Computed values

When SrCaSeS3 in Aem2 is calculated with mBEEF, the reciprocal of the direction-averaged inverse hole effective mass is 0.536 m₀ and the energy relative to the composition-weighted average of SrCaSe4 and SrCaS4 in their P4/nbm forms is 11.58 meV/atom.
When As2 S6 Sr1 in P-31m, no. 162 is calculated with TM (remark: doubtful), the reciprocal of the direction-averaged inverse hole effective mass is 0.656 m₀.
We ran DFT-PBEsol on Ni1 O3 Sr1 in P63mc, no. 186 and found that its reciprocal of the direction-averaged inverse hole effective mass is 3.719 m₀, its polycrystalline shear modulus in the Voigt-Reuss-Hill approximation is 25.48 GPa, its Hill-averaged Young's modulus is 69.39 GPa, its elastic stiffness c11 is 165.8 GPa and its elastic stiffness c12 is 51.87 GPa.
We ran DFT-r2SCAN on As2 Au2 Cs3 Na1 in Pm, no. 6 (remark: doubtful) and found that its reciprocal of the direction-averaged inverse hole effective mass is 2.821 m₀.
When Al1 Cu1 Se1 Te1 in Cc, no. 9 is calculated with DFT-r2SCAN, the reciprocal of the direction-averaged inverse hole effective mass is 0.356 m₀.
We ran DFT-r2SCAN on Cd3 Mg1 Se3 Te1 in P3m1, no. 156 and found that its reciprocal of the direction-averaged inverse hole effective mass is 0.341 m₀.
When S3 Sb2 Sc2 Se3 in Pm, no. 6 is calculated with r2SCAN+rVV10, the reciprocal of the direction-averaged inverse hole effective mass is 0.593 m₀ and the energy relative to the composition-weighted average of ScSbSe3 and ScSbS3 in their P21/m forms is 9.821 meV/atom.
We ran vdW-DF3-opt1 on half-Heusler TiIrAs and found that its reciprocal of the direction-averaged inverse hole effective mass is 0.392 m₀.
We ran r2SCAN+D3(BJ)-ATM on Bi1 Br1 Sr4 Te2 in I4/mmm, no. 139 and found that its reciprocal of the direction-averaged inverse hole effective mass is 0.441 m₀.
We ran DFT-r2SCAN on Cd1 Ge2 O6 Sn1 in C2/c, no. 15 and found that its reciprocal of the direction-averaged inverse hole effective mass is 1.561 m₀.
We ran r2SCAN+rVV10 on In1 N4 Sc2 Y1 in P2/m, no. 10 and found that its reciprocal of the direction-averaged inverse hole effective mass is 0.440 m₀.
When Mg1 O6 Zn5 in C2/m, no. 12 is calculated with DFT (LDA) (remark: doubtful), the reciprocal of the direction-averaged inverse hole effective mass is 0.808 m₀.